Within HSE06-D3(BJ)//r²SCAN+rVV10, the reaction Hf* + F* + CH3COOH(g) → Hf(CH3COO)* + HF(g) at a top Hf atom (originally bonded to already come out onto the surface, 6.3 Å from its site, and has 6 F) on fluorinated ($\bar{1}$11)-oriented slab of monoclinic HfO$_2$ with 18.3 × 10¹⁴ fluorine atoms per cm² (in a rebuilt form of the surface, 1.31 nm² cell) (remark: not checked against measurements; a state may be metastable; the surface has many rebuilt forms, and lower ones may exist; the surface is metastable, as it has a lower form) is found to have a reaction energy of the ligand's uptake of -0.33 eV.

Within HSE06-D3(BJ)//r²SCAN+rVV10, the reaction Al(hfac)2* + F* + Hhfac(g) → Al(hfac)3* + HF(g) at a top Al atom (originally bonded to 2 O and 2 F) on amorphous Al2O3 with 7.2 F per nm² (1.11 nm² cell) (remark: not checked against measurements; a state may be metastable; crowded by its periodic images; one patch of a glass that a learned potential made; the surface is metastable, as it has a lower form) is found to have a reaction energy of the ligand's uptake of 1.05 eV.

The reaction Al(C2H5)* + F* + C2H6(g) → Al(C2H5)2* + HF(g) at a top Al atom (originally bonded to 5 F) on amorphous AlF$_3$ (a-AlF$_3$) (1.39 nm² cell) was studied in HSE06-D3(BJ)//r²SCAN+rVV10 (remark: not checked against measurements; a state may be metastable; one site of one small amorphous model), where its reaction energy of the ligand's uptake equals 2.89 eV.